DFT results

WO3 (space group P-421m) by PBE (remark: doubtful) → direction-averaged hole mass m$_{h}$ (harmonic mean) 1.768 m₀
KScTi$_{2}$O$_{6}$ (space group Amm2) by PBE → direction-averaged hole mass m$_{h}$ (harmonic mean) 1.729 m₀
GaAl$_{4}$P$_{5}$ (space group Imm2) by LDA → direction-averaged hole mass m$_{h}$ (harmonic mean) 0.310 m₀
Ge$_{2}$SiN$_{4}$ (space group Cc) by PBEsol (remark: doubtful) → direction-averaged hole mass m$_{h}$ (harmonic mean) 1.292 m₀
BaCa$_{2}$S$_{3}$ (space group P$\bar{3}$m1) by AM05 → direction-averaged hole mass m$_{h}$ (harmonic mean) 0.471 m₀
HfO$_{2}$ (hafnium(IV) oxide) (space group P4$_{2}$/nmc) by AM05 (remark: doubtful) → direction-averaged hole mass m$_{h}$ (harmonic mean) 1.255 m₀
Al$_{4}$Se$_{3}$S (space group P3m1), under biaxial strain of -1.5% in the (0001) plane by LDA → direction-averaged hole mass m$_{h}$ (harmonic mean) 0.433 m₀
Al2ScInN4 (space group R3m) by PBEsol → direction-averaged hole mass m$_{h}$ (harmonic mean) 0.684 m₀
2H-carborundum (space group P6$_{3}$mc), under biaxial strain of +1.5% in the (0001) plane by LDA → direction-averaged hole mass m$_{h}$ (harmonic mean) 0.621 m₀, total energy per atom referenced to zero strain 8.647 meV per atom, mean in-plane stress (negative in compression) 8.770 GPa [experimental value: unstrained SiC (α, P63mc): hole mass 1 m_e (weighted average)]
Al$_{4}$PSb$_{3}$ (space group Pmm2), under biaxial strain of +1% in the (001) plane by PBE+D3 (remark: doubtful) → direction-averaged hole mass m$_{h}$ (harmonic mean) 0.352 m₀
Mo$_{2}$S$_{3}$Te (space group Imm2), at 4 gigapascals by vdW-DF-cx → direction-averaged hole mass m$_{h}$ (harmonic mean) 2.336 m₀
trigonal caesium antimony chloride (space group P321), at 4 gigapascals by revPBE+D3(BJ) → direction-averaged hole mass m$_{h}$ (harmonic mean) 0.918 m₀